DFT results

- YAl7N8 (Cm): r²SCAN axial thermal expansivity (1/a)(da/dT) at 300 K 2.9 10⁻⁶/K, b-axis CTE at 300 K 3.5 10⁻⁶/K, coefficient of thermal expansion (CTE) in the c direction at 300 K 3.4 10⁻⁶/K